Calculated properties

monoclinic CsRbWS₄ (space group P2₁/m) by r2SCAN+rVV10 → mean phonon frequency (Cs) 54 cm-1, mean phonon frequency (Rb) 76 cm-1, mean phonon frequency (W) 159 cm-1, mean phonon frequency (S) 231 cm-1
trigonal MgZnCoF₆ (space group P3̄1c) by r2SCAN+U → mean phonon frequency (Mg) 322 cm-1, mean phonon frequency (Zn) 191 cm-1, mean phonon frequency (Co) 221 cm-1, mean phonon frequency (F) 302 cm-1
D019 Fe3Sn (space group P63/mmc) by r2SCAN → mean phonon frequency (Fe) 178 cm-1, mean phonon frequency (Sn) 140 cm-1
triclinic CuC₆O₄N₈H₄ (space group P1̄) by r2SCAN+rVV10 → mean phonon frequency (Cu) 196 cm-1, mean phonon frequency (C) 859 cm-1, mean phonon frequency (O) 470 cm-1, mean phonon frequency (N) 719 cm-1, mean phonon frequency (H) 1691 cm-1
orthorhombic GaCrSe₃ (space group Cmc2₁) by r2SCAN+rVV10 → mean phonon frequency (Ga) 180 cm-1, mean phonon frequency (Cr) 219 cm-1, mean phonon frequency (Se) 157 cm-1
rhombohedral SrSc(BO₃)₂ (space group R3̄) by r2SCAN → mean phonon frequency (Sr) 105 cm-1, mean phonon frequency (Sc) 207 cm-1, mean phonon frequency (B) 822 cm-1, mean phonon frequency (O) 434 cm-1
orthorhombic YFeO3 (space group Pnma) by r2SCAN+U → mean phonon frequency (Y) 179 cm-1, mean phonon frequency (Fe) 258 cm-1, mean phonon frequency (O) 413 cm-1
monoclinic Cu₂CdGeTe₃Se (space group Cm) by r2SCAN+rVV10 → mean phonon frequency (Cu) 125 cm-1, mean phonon frequency (Cd) 95 cm-1, mean phonon frequency (Ge) 179 cm-1, mean phonon frequency (Te) 116 cm-1, mean phonon frequency (Se) 152 cm-1
ErFeO3 (space group Pnma) by r2SCAN+U → mean phonon frequency (Er) 130 cm-1, mean phonon frequency (Fe) 263 cm-1, mean phonon frequency (O) 424 cm-1
Cd2Sn2AsP3 (space group C2) by r2SCAN+rVV10 → mean phonon frequency (Cd) 99 cm-1, mean phonon frequency (Sn) 135 cm-1, mean phonon frequency (As) 173 cm-1, mean phonon frequency (P) 284 cm-1
tetragonal AgHg₂InTe₄ (space group I4̄2m) by r2SCAN+rVV10 → mean phonon frequency 93 cm-1, Debye temperature of the mean phonon frequency 179 K, widest phonon gap 19 cm-1, zero point energy 17.3 meV/atom, isochoric specific heat at 298 K 0.172 J/(g K)
STAS (Sr₃Al₃TaSi₂O₁₄) by r2SCAN → mean phonon frequency (Sr) 135 cm-1, mean phonon frequency (Al) 465 cm-1, mean phonon frequency (Ta) 177 cm-1, mean phonon frequency (Si) 594 cm-1, mean phonon frequency (O) 484 cm-1
triclinic tetratitanium heptoxide (space group P1) by r2SCAN+U → mean phonon frequency (Ti) 289 cm-1, mean phonon frequency (O) 428 cm-1
triclinic YPSe₃S (space group P1̄) by r2SCAN+rVV10 → mean phonon frequency (Y) 134 cm-1, mean phonon frequency (P) 385 cm-1, mean phonon frequency (Se) 139 cm-1, mean phonon frequency (S) 244 cm-1
rhombohedral ordered Cr₂Se₁.₅S₁.₅ (space group R3) by r2SCAN → mean phonon frequency (Cr) 220 cm-1, mean phonon frequency (Se) 164 cm-1, mean phonon frequency (S) 266 cm-1
CaMgGe2O6 (space group C2/c) by r2SCAN → mean phonon frequency (Ca) 249 cm-1, mean phonon frequency (Mg) 281 cm-1, mean phonon frequency (Ge) 294 cm-1, mean phonon frequency (O) 468 cm-1